Crystal  Space group  System  Functional  Remark  Result
ordered Mg0.5Zn0.5Se  P-4m2, tetragonal  Pt(Zn) center, chemically ordered alloy  HSE06 hybrid DFT  -  ZPL (h⁺ capture at q = -1) 1.79 eV; Franck–Condon relaxation energy on hole trapping by the -1 charge state 0.90 eV; mean phonon energy of the q → q + 1 hole-capture transition with q = -1 16 meV; lower bound on the HR factor for hole capture at charge -1 56.1; ΔEb (classical, nonradiative hole capture, q = -1) 0.22 eV; emission peak energy for radiative hole capture in charge state -1 0.89 eV
zinc-blende ZnS  F-43m, cubic  Nb(Zn) center  HSE06 hybrid DFT  -  ZPL energy for electron capture by the +2 charge state 2.64 eV; Franck–Condon shift for electron capture at charge +2 0.37 eV; avg. phonon energy (e⁻ capture at q = +2) 37 meV; lower bound on the electron–phonon coupling strength (Huang–Rhys S) for electron capture at defect charge +2 10.1; configuration-coordinate crossing-point barrier for electron capture by the +2 charge state 3.49 eV; vertical emission energy for radiative electron capture by the +2 state 2.27 eV
ordered In0.125Al0.875N  Cm, monoclinic  vanadium substituting for Al, atomically ordered alloy, substitution at the 4b Wyckoff site, 4 neighbouring N atoms, average site–N distance 1.90 Å  HSE06 hybrid DFT  this method missed its lab check on levels  ZPL energy for electron capture by the +1 charge state 2.37 eV; Franck–Condon shift for electron capture at charge +1 0.83 eV; avg. phonon energy (e⁻ capture at q = +1) 93 meV; lower bound on the electron–phonon coupling strength (Huang–Rhys S) for electron capture at defect charge +1 8.9; configuration-coordinate crossing-point barrier for electron capture by the +1 charge state 0.72 eV; vertical emission energy for radiative electron capture by the +1 state 1.54 eV
cubic La2O3  -  Si(O) center  HSE06 hybrid DFT  an unsure finite-size correction  ZPL energy for electron capture by the +6 charge state 2.49 eV; Franck–Condon shift for electron capture at charge +6 0.79 eV; avg. phonon energy (e⁻ capture at q = +6) 45 meV; lower bound on the electron–phonon coupling strength (Huang–Rhys S) for electron capture at defect charge +6 17.8; configuration-coordinate crossing-point barrier for electron capture by the +6 charge state 0.91 eV; vertical emission energy for radiative electron capture by the +6 state 1.70 eV
alpha-Bi2Se3  -  Pd(Bi) center  r2SCAN+rVV10 with HSE06 band edges  a charge may not be stable; this method missed its lab check on levels  ZPL energy for electron capture by the +1 charge state 0.50 eV; Franck–Condon shift for electron capture at charge +1 0.29 eV; avg. phonon energy (e⁻ capture at q = +1) 14 meV; lower bound on the electron–phonon coupling strength (Huang–Rhys S) for electron capture at defect charge +1 21.0; configuration-coordinate crossing-point barrier for electron capture by the +1 charge state 0.03 eV
ordered Mg0.125Zn0.875Se  F-43m, cubic  Mo(Mg) center, chemically ordered alloy  HSE06 hybrid DFT  -  ZPL energy for electron capture by the +2 charge state 1.54 eV; Franck–Condon shift for electron capture at charge +2 0.41 eV; avg. phonon energy (e⁻ capture at q = +2) 23 meV; lower bound on the electron–phonon coupling strength (Huang–Rhys S) for electron capture at defect charge +2 17.7; configuration-coordinate crossing-point barrier for electron capture by the +2 charge state 0.78 eV; vertical emission energy for radiative electron capture by the +2 state 1.13 eV
Zn4SeS3  P-43m  interstitial As, an ordered alloy  r2SCAN with HSE06 band edges  a lower state may be missing  ZPL energy for electron capture by the +1 charge state 1.74 eV; Franck–Condon shift for electron capture at charge +1 1.74 eV
zinc-blende CdTe  F-43m  Ir on Cd's site  r2SCAN+rVV10 with HSE06 band edges  a charge may not be stable  ZPL energy for electron capture by the +2 charge state 1.29 eV; Franck–Condon shift for electron capture at charge +2 0.25 eV; avg. phonon energy (e⁻ capture at q = +2) 12 meV; lower bound on the electron–phonon coupling strength (Huang–Rhys S) for electron capture at defect charge +2 20.7; configuration-coordinate crossing-point barrier for electron capture by the +2 charge state 1.09 eV; emission FWHM at 300 K for electron capture in charge state +2 0.27 eV
ordered In0.25Al0.75P  P-43m, cubic  Ru(In) center, chemically ordered alloy  DD-RSH-CAM  -  ZPL energy for electron capture by the +1 charge state 1.43 eV; Franck–Condon shift for electron capture at charge +1 0.26 eV; avg. phonon energy (e⁻ capture at q = +1) 37 meV; lower bound on the electron–phonon coupling strength (Huang–Rhys S) for electron capture at defect charge +1 6.9; configuration-coordinate crossing-point barrier for electron capture by the +1 charge state 1.33 eV; vertical emission energy for radiative electron capture by the +1 state 1.17 eV
ordered Hf0.5Zr0.5O2  P-1, triclinic  Ce(Hf) center, chemically ordered alloy  HSE06 hybrid DFT  not checked against measurements  ZPL (h⁺ capture at q = -1) 3.58 eV; Franck–Condon relaxation energy on hole trapping by the -1 charge state 0.99 eV; mean phonon energy of the q → q + 1 hole-capture transition with q = -1 78 meV; lower bound on the HR factor for hole capture at charge -1 12.8; ΔEb (classical, nonradiative hole capture, q = -1) 1.68 eV; emission peak energy for radiative hole capture in charge state -1 2.58 eV
ordered Sc0.125Al0.875N  Cm, monoclinic  Pt(Al) center, atomically ordered alloy, substitution at the 2a Wyckoff site, 4 neighbouring N atoms, average site–N distance 1.91 Å  HSE06 hybrid DFT  -  ZPL (h⁺ capture at q = -1) 2.74 eV; Franck–Condon relaxation energy on hole trapping by the -1 charge state 1.00 eV; mean phonon energy of the q → q + 1 hole-capture transition with q = -1 47 meV; ΔEb (classical, nonradiative hole capture, q = -1) 0.75 eV; emission peak energy for radiative hole capture in charge state -1 1.74 eV; FWHM at 300 K of the luminescence from hole capture by a centre of charge -1 0.60 eV
ordered Mg0.75Cd0.25Te  P-43m, cubic  Cr(i) center, chemically ordered alloy  DD-RSH-CAM  a lower state may be missing; this method missed its lab check on levels  ZPL energy for electron capture by the +2 charge state 2.49 eV; Franck–Condon shift for electron capture at charge +2 0.31 eV; avg. phonon energy (e⁻ capture at q = +2) 23 meV; lower bound on the electron–phonon coupling strength (Huang–Rhys S) for electron capture at defect charge +2 13.6; configuration-coordinate crossing-point barrier for electron capture by the +2 charge state 3.86 eV; vertical emission energy for radiative electron capture by the +2 state 2.18 eV
ordered Mg0.5Zn0.5O  Pmc21, orthorhombic  Sn(Zn) center, chemically ordered alloy  r2SCAN with HSE06 band edges  an unsure finite-size correction  ZPL (h⁺ capture at q = +1) 2.70 eV; Franck–Condon relaxation energy on hole trapping by the +1 charge state 0.78 eV; mean phonon energy of the q → q + 1 hole-capture transition with q = +1 69 meV; lower bound on the HR factor for hole capture at charge +1 11.3; ΔEb (classical, nonradiative hole capture, q = +1) 1.18 eV; FWHM at 300 K of the luminescence from hole capture by a centre of charge +1 0.59 eV
InAlP2  P-4m2  Ce on Al's site  r2SCAN with HSE06 band edges  not checked against measurements  ZPL energy for electron capture by the +1 charge state 1.91 eV; Franck–Condon shift for electron capture at charge +1 0.24 eV; avg. phonon energy (e⁻ capture at q = +1) 28 meV; configuration-coordinate crossing-point barrier for electron capture by the +1 charge state 2.94 eV; emission FWHM at 300 K for electron capture in charge state +1 0.27 eV
ordered AlSb0.5As0.5  P-4m2, tetragonal  W(i) center, chemically ordered alloy  r2SCAN+rVV10 with HSE06 band edges  a lower state may be missing  ZPL (h⁺ capture at q = 0) 0.90 eV; Franck–Condon relaxation energy on hole trapping by the 0 charge state 0.10 eV; FWHM at 300 K of the luminescence from hole capture by a centre of charge 0 0.17 eV
cubic BAs  -  Nb(B) center  r2SCAN with HSE06 band edges  -  ZPL energy for electron capture by the +1 charge state 1.11 eV